First-principles data

## Ba2SnTe3 in C2/c
HISS results
theoretical energy band gap: 2.37 eV

## α-cristobalite SiO2(001) in No. 92, 8.8 Å thin film
SCAN+rVV10 results
EA: 4.21 eV
measured: SiO2 (amorphous): electron affinity = 0.9 eV (300 K, approximate)

## Sb4TeSe3Br4 in P3m1
SCAN+rVV10 results
directionally averaged hole effective mass (harmonic mean): 0.707 mₑ
excess enthalpy over a mechanical mixture of P3m1 SbTeBr and P3m1 SbSeBr: 2.934 meV per atom

## PtAgCu2(110) in No. 123, 7.9 Å thin film
r²SCAN results
nearest-neighbor distance averaged over all atoms: 2.583 angstrom
film thickness measured between the outermost atomic centers: 6.152 angstrom
min. internuclear distance: 2.547 angstrom

## V2CoAl in I4/mmm, neutral V-on-Al antisite, 32-atom cell, from the pure elements
LDA results
remark: doubtful: it includes the strain energy of another functional's geometry
E_f: 0.99 eV

## TiRu5Si4(110) in No. 123, 6.2 Å thin film
r2SCAN+SOC results
D(E) averaged from about 0.2 eV below to about 0.2 eV above E_F: 0.559 states/eV per atom

## BaIr2Sn2(010) in No. 70, 8.6 Å thin film
HSE06 results
D(E) averaged from about 0.2 eV below to about 0.2 eV above E_F: 0.408 states/eV per atom

## Ti2Mo3Si4 in No. 14
vdW-DF2 results
D(E) averaged from about 0.4 eV below to about 0.4 eV above E_F: 0.732 states/eV per atom

## RhGa4Al in I4/mcm, Fe substituting for Al, 25% Fe
r²SCAN results
unit-cell parameter a: 6.309 angstrom
lattice constant c: 9.791 angstrom
mean dopant–neighbour distance over the 2 closest atoms: 2.520 angstrom
lattice volume change on a per-atom basis: -1.164 %

## Li3ClI2(100) in No. 44, 4.3 Å thin film
HSE06 results
EA: 1.72 eV

## PtNi2 in I41/amd, (001) surface, 22.0 Å film
PBEsol results
D(E) averaged from about 0.2 eV below to about 0.2 eV above E_F: 1.572 states/eV per atom
spin polarization near the Fermi level: -59.37 %
largest local magnetic moment (spin contribution): 0.782 μB

## BaSbAsO6(11-20) in No. 149, 7.7 Å thin film
BEEF-vdW results
theoretical energy band gap: 2.42 eV

## ZnAl2SnO6 in No. 146, neutral O vacancy (VO) (site 1 of 2), supercell of 40 atoms
r²SCAN results
average outward relaxation of the first-neighbor shell around the defect: -0.073 angstrom
largest host-atom relaxation distance: 0.326 angstrom

## Na2Li2SrP2(11-20) in No. 166, 6.6 Å thin film
HSE06 results
surface energy σ: 0.76 J/m2

## Mg2LaNbN4 in No. 31, Se-for-N substitution (SeN) (site 3 of 3), substituted fraction x = 1/16
r2SCAN+D3(BJ) results
total magnetic moment per cell: 1 μB
largest local magnetic moment (spin contribution): 0.240 μB

## Pb2SnS3 in Pmmn, (010) surface, 6.2 Å film
BLYP results
EA: 3.28 eV